DFT results

With OFR2, we obtain for Ca2Rh6GaSnGe2 (space group P-6m2) a density of states N(E) averaged over approximately E$_F$ ± 0.4 eV of 0.486 states/eV per atom.